Computed values

MS-PBEl run on Sc4HfN4 in I4/m, Ta substituting for Hf, 1 in 4 finished: mean density of states in a window of roughly ±0.4 eV centred on E_F = 0.338 states/eV per atom
optB88-vdW run on zirconium platinum germanide (Zr2PtGe2) in P4/mbm, no. 127 (remark: doubtful: the average over energy may be far from the value at the Fermi level itself, and can even change the other way) finished: mean density of states in a window of roughly ±0.4 eV centred on E_F = 0.492 states/eV per atom
DFT-HSE06 run on MgYbGa4 in P-6m2, (11-20) surface, 4.4 Å film finished: calculated E_g = 0.00 eV
DFT-HSE06 run on Rb3NbSeSTe2 in Cm, no. 8 finished: bulk modulus = 12 GPa
DFT-r2SCAN run on orthorhombic-I HfO2 in Pbca, no. 61, (010)-oriented surface, film thickness 15.0 Å finished: surface energy per unit area = 2.07 J m⁻²
DFT-r2SCAN run on sodium barium ruthenium oxide (NaBa2RuO6) in Fm-3m, no. 225, (110)-oriented surface, film thickness 8.7 Å finished: mean density of states in a window of roughly ±0.2 eV centred on E_F = 0.369 states/eV per atom, spin polarization P close to the Fermi level = 99.57 %, highest spin moment of any atom = 0.892 Bohr magnetons
PET-OMat-S (machine-learned potential) run on cobalt platinum germanide (CoPt7Ge4) in Pm, no. 6 finished: E_form = -0.28 eV per atom
PET-OMAD-S (machine-learned potential) run on MoIr5 intermetallic in C2/m, no. 12, (110)-oriented surface, film thickness 10.4 Å finished: surface energy per unit area = 3.31 J m⁻²
DFT-HSE06 run on Co4Pd in R-3m, (10-11) surface, 6.6 Å film finished: calculated E_g = 0.00 eV
AM05 run on Ga12Al4AsN13P2 in P3m1, no. 156, two solute atoms far from each other finished: mean density of states in a window of roughly ±0.4 eV centred on E_F = 0.040 states/eV per atom
DFT-r2SCAN run on hafnium platinum aluminum germanide (Hf3PtAl3Ge2) in P31m, no. 157, neutral platinum antisite on the hafnium site, 27-atom supercell finished: mean density of states in a window of roughly ±0.4 eV centred on E_F = 0.462 states/eV per atom
r²SCAN+rVV10 run on yttrium vanadium oxide (Y2VO5) in C2/c, no. 15, chromium on the vanadium site, sublattice concentration 1/4 (remark: doubtful: it includes the strain energy of another functional's geometry) finished: ΔE_sub = 1.52 eV
TM run on ZrNbRh6 intermetallic in P6_3/mmc, no. 194, neutral vacant niobium site, 48 atoms per supercell, pure elements as reference (remark: doubtful: it includes the strain energy of another functional's geometry) finished: energy of formation = 5.65 eV
DFT-r2SCAN run on Mg4RhCu3 in P4/mmm, Au substituting for Rh, 1 in 4 finished: ΔE_sub = -0.19 eV
r²SCAN+SOC run on calcium lanthanum palladium germanide (CaLaPd4Ge2) in P-6m2, no. 187, tin on the germanium site, sublattice concentration 1/8 (remark: doubtful: it includes the strain energy of another functional's geometry) finished: ΔE_sub = -0.03 eV
DFT-HSE06 run on indium aluminum antimonide (In6AlSb7) in R3, no. 146 finished: calculated largest gap near E_F = 0.615 eV, calculated HOMO-LUMO gap = 0.615 eV
rVV10 run on SnW2MoS8 in P-6m2, Nb substituting for Mo, 1 in 4 finished: mean density of states in a window of roughly ±0.4 eV centred on E_F = 0.158 states/eV per atom
DFT-r2SCAN run on Mn2FePtNi2 intermetallic in P4mm, no. 99 finished: average volume per atom = 12.9 A^3/atom
r²SCAN+SOC run on Mg2PdBi intermetallic in P4/mmm, no. 123, (110)-oriented surface, film thickness 7.0 Å finished: surface energy per unit area = 0.59 J m⁻²
SevenNet-0 (machine-learned potential) run on sodium thorium phosphide (Na2ThP2) in P-3m1, no. 164 finished: min. optical phonon freq. at Γ (imag. as negative) = 110.0 cm-1
DFT-HSE06 run on δ-FeAl3Si2 in Pbcn, no. 60, zinc on the iron site, sublattice concentration 1/4 finished: mean density of states in a window of roughly ±0.4 eV centred on E_F = 0.220 states/eV per atom
DFT-PBEsol run on Ag2SiS3 in Cmc21 finished: bulk modulus = 64 GPa
HSE03 run on yttrium ruthenium silver carbide (Y2RuAgC) in P4/mmm, no. 123, lanthanum on the yttrium site, sublattice concentration 1/12 finished: mean density of states in a window of roughly ±0.4 eV centred on E_F = 0.395 states/eV per atom
r²SCAN+D3(BJ)-ATM run on AlGeO3 in P-31m, no. 162, (11-20)-oriented surface, film thickness 7.3 Å finished: surface energy per unit area = 1.73 J m⁻²